one Co atom adsorbed on two Cu monolayers grown pseudomorphically on Rh(111) was studied in transition-state theory on RPBE with PBEsol's prefactor (remark: not checked against measurements; the added element's arrangement is assumed; only a scale, as the barrier is under 3 kT), where its surface-diffusion hop rate per path, lowest-barrier direction, 25 °C equals 8e+11 s⁻¹, its surface-diffusion hop rate per path, lowest-barrier direction, 100 °C equals 1e+12 s⁻¹, its surface-diffusion hop rate per path, lowest-barrier direction, 250 °C equals 1.4e+12 s⁻¹ and its surface-diffusion hop rate per path, lowest-barrier direction, 400 °C equals 1.7e+12 s⁻¹. an individual Pt adatom on Ru(0001) at +3% (tensile) in-plane biaxial strain was studied in transition-state theory on PBEsol (remark: not checked against measurements; the prefactor is assumed, and may be tenfold off), where its surface-diffusion hop rate per path, lowest-barrier direction, 25 °C equals 110000 s⁻¹, its surface-diffusion hop rate per path, lowest-barrier direction, 100 °C equals 4.9e+06 s⁻¹, its surface-diffusion hop rate per path, lowest-barrier direction, 250 °C equals 4.1e+08 s⁻¹ and its surface-diffusion hop rate per path, lowest-barrier direction, 400 °C equals 5.1e+09 s⁻¹.